DFT results

Formula & System & Functional & Remark & Result \\
\hline
reduced-density amorphous InGaZnO$_4$ (ρ = 4.75 g cm⁻³) & Zn atom (bonded to 4 O; 3.43 Å from the defect) at an O vacancy holding one H (charge +1; as H on metal; the missing O was bonded to 1 In, 2 Ga and 1 Zn; nearest metals Ga at 1.9 Å, Ga at 2.2 Å, In at 2.3 Å, Zn at 2.5 Å and Ga at 3.0 Å) & r2SCAN & such values missed their lab check; a learned potential made the glass; the sign means little, as η is near 1 & quadrupole coupling C_Q of ⁶⁷Zn -17.7 MHz; field-gradient asymmetry η 0.97 \\
hydroxylated ($\bar{1}$11) surface of monoclinic HfO$_2$ with 2.3 terminal and 2.3 bridging OH groups per nm² & Al atom (bonded to 3 Cl, and to 2 O of the surface) of intact adsorbed AlCl3, coverage 0.76 per nm² & PBEsol ΔSCF on r²SCAN+rVV10 geometries & its lab check passed, but had no case like this; its calibration, in a metal, may not carry over & core-level Al 2p3/2 binding energy (from the vacuum level of the adsorbate-free surface, calibrated to one measured line) 79.33 eV \\